Ba2LaYSe4 in P2/m, Y_{Ba}^{0} (site 1 of 2), cell size N_atoms = 32 | r2SCAN meta-GGA | electronic DOS in a window of about ±0.4 eV centered on the Fermi energy: 0.440 states/eV per atom
V2GaC in P63/mmc, Ge substituting for Ga, 1 in 8 | r2SCAN+SOC | electronic DOS in a window of about ±0.4 eV centered on the Fermi energy: 0.568 states/eV per atom
L12 Ni3Ge in Pm-3m, Sb substituting for Ni, 8.33% Sb | HSE06 hybrid DFT | electronic DOS in a window of about ±0.4 eV centered on the Fermi energy: 0.432 states/eV per atom
NbCr in Pm-3m | DFT-LDA | electronic DOS in a window of about ±0.4 eV centered on the Fermi energy: 1.018 states/eV per atom
Ti2WRu in P4/mmm, Pd_{Ru}, with 25% palladium | LDA+SOC | electronic DOS in a window of about ±0.4 eV centered on the Fermi energy: 0.756 states/eV per atom
MnAu2 in Pnma, Mo_{Mn}, substitution level 1/8 | GGA-PBEsol | electronic DOS in a window of about ±0.4 eV centered on the Fermi energy: 0.553 states/eV per atom | spin polarisation near the Fermi level: 5.55 % | net spin magnetization integrated over the cell: 1.853 μB | largest single-site spin moment (m_max): 3.951 μB
La4CuO7 in C2/m, Hf substituting for La (8-fold site), 1 in 12 | r2SCAN+SOC | electronic DOS in a window of about ±0.4 eV centered on the Fermi energy: 0.095 states/eV per atom
Ti2InN in P63/mmc, As substituting for In, 12.5% As | r2SCAN meta-GGA | electronic DOS in a window of about ±0.4 eV centered on the Fermi energy: 0.532 states/eV per atom